compound  symmetry  case  theory  remark  result
MnAl6Si2  P-62m  (10-10) surface, t_film = 5.9 Å  PBEsol  doubtful  spin polarisation in the vicinity of the Fermi level 2.85 %
Sc3GeTe2  C2/c  (010) surface, t_film = 18.1 Å  HSE06  -  density of states N(E) averaged over approximately EF ± 0.2 eV 0.359 states/eV per atom
Ge5Te6  C2/m  neutral Ge vacancy (site 1 of 3), calculated in a cell of 33 atoms  r2SCAN+rVV10  -  density of states N(E) averaged over approximately EF ± 0.4 eV 0.527 states/eV per atom
CaN6  Fddd  -  r2SCAN  -  calculated largest gap near EF 3.902 eV; calculated occupied-unoccupied gap 3.902 eV
V6RhCu  Pm-3  neutral O interstitial defect, calculated in a cell of 32 atoms  PBEsol  -  density of states N(E) averaged over approximately EF ± 0.4 eV 1.033 states/eV per atom
Sc2Ti2Ge2N  I4/mmm  (100) surface, t_film = 8.0 Å  HSE06  doubtful: it includes the strain energy of another functional's geometry  surface energy σ 1.70 J/m2
Ti6CN2  P42/mnm  P substituting for N, 1 in every 8 substituted  PBEsol  -  density of states N(E) averaged over approximately EF ± 0.4 eV 0.560 states/eV per atom
Sr2NbO4  I4/mmm  (100) surface, t_film = 4.0 Å  HSE06  -  density of states N(E) averaged over approximately EF ± 0.2 eV 0.401 states/eV per atom
Ti2Al  P63/mmc  -  HSE06  doubtful: it includes the strain energy of another functional's geometry  ΔHf -0.35 eV atom⁻¹
CaAg3In  I4mm  (100) surface, 8.2 Å film  rev-vdW-DF2  doubtful  density of states N(E) averaged over approximately EF ± 0.2 eV 0.529 states/eV per atom
Nb2Rh3Ni3  Pmmm  -  r2SCAN  -  length of lattice vector a 3.792 Å; b lattice parameter 3.803 Å; unit cell dimension c 7.391 Å
In5Ga2P5As2  Cm  Hg substituting for In (site 1 of 5), 1 in every 15 substituted  LDA  -  calculated occupied-unoccupied gap 0.000 eV
La2W3O12  C2/c  Pt substituting for W (4-fold site), 1 in 6  N12  -  calculated occupied-unoccupied gap 0.614 eV
KNaPH  P3m1  (11-20) surface, t_film = 14.9 Å  HISS  doubtful: it includes the strain energy of another functional's geometry  surface energy σ 0.28 J/m2
Eu2Cu3AuGe4  C222  -  r2SCAN  -  magnetic moment per atom 1.36 μ_B/atom
Nb3Au2  I4/mmm  Mo substituting for Nb (next to 2 Au and 12 Nb), 1 in every 15 substituted  rev-vdW-DF2  -  density of states N(E) averaged over approximately EF ± 0.4 eV 0.642 states/eV per atom
SbVO4  P21/c  (001) surface, t_film = 7.7 Å  HISS  not the ground state  magnetic moment per atom 0.11 μ_B/atom
La2NiAu3Ge4  P-4m2  neutral Ge vacancy (site 1 of 3), calculated in a cell of 30 atoms  GAM  -  density of states N(E) averaged over approximately EF ± 0.4 eV 0.588 states/eV per atom
TiCoGe  P63mc  (10-10) surface, 3.4 Å film  PBEsol  -  surface energy σ 2.49 J/m2
NbSiSb  P4/nmm  (100) surface, t_film = 3.6 Å  AM05  doubtful: it includes the strain energy of another functional's geometry  surface energy σ 1.80 J/m2
Ru3Rh2CoAl6  C2/m  Pt substituting for Ru (site 1 of 2), 1 in every 6 substituted  r2SCAN  -  density of states N(E) averaged over approximately EF ± 0.4 eV 0.233 states/eV per atom
Ba2SrB2O6  C2/m  neutral B vacancy, 33-atom cell, from the pure elements  HSE06  doubtful: it includes the strain energy of another functional's geometry  ΔEf 11.31 eV
La6Ru6ZnCd2  Immm  -  BEEF-vdW  -  density of states N(E) averaged over approximately EF ± 0.4 eV 0.844 states/eV per atom
Mg2Cu3Zn  P63/mmc  Li substituting for Zn, 1 in every 6 substituted  r2SCAN  -  length of lattice vector a 5.016 Å; unit cell dimension c 7.928 Å; ⟨d⟩ from the doped site to its 6 NNs 2.487 Å; per-atom volume change ΔV/V0 -0.013 %
BeSe  P4/nmm  I substituting for Se, 1 in 16  r2SCAN+D3(BJ)  -  substitution energy 3.12 eV
GaAlNP  Pmc21  (110) surface, t_film = 6.1 Å  HSE06  -  ionization potential 6.20 eV
Hf6InN  R-3  (11-20) surface, t_film = 12.6 Å  optB88-vdW  -  density of states N(E) averaged over approximately EF ± 0.2 eV 0.953 states/eV per atom
Mg3BN3  P4/mmm  Ga substituting for B, 1 in 8  HSE06  doubtful: it includes the strain energy of another functional's geometry  substitution energy 3.47 eV
RuRh3  I4/mmm  -  PBEsol  -  C13 215.1 GPa; C33 500.3 GPa; C44 231.9 GPa; Poisson's ratio from the Hill-averaged bulk and shear moduli 0.245; longitudinal sound speed in the polycrystalline material 6.679 km/s; transverse acoustic velocity vT in polycrystalline form 3.881 km/s
CoPt3Al4  Im-3m  -  PET-OMat-S (machine-learned potential)  -  mean atomic volume 14.1 Å³ per atom
CdHg2Te3  Pm  Au substituting for Cd (site 1 of 2), 1 in every 4 substituted  r2SCAN  -  length of lattice vector a 7.969 Å; b lattice parameter 4.614 Å; unit cell dimension c 11.38 Å; ⟨d⟩ from the doped site to its 4 NNs 2.728 Å; per-atom volume change ΔV/V0 -1.656 %
SrMg2Au4Al  R-3m  neutral Mg vacancy, 32-atom cell, chemical potentials of the pure elements  PBEsol  -  ΔEf 1.44 eV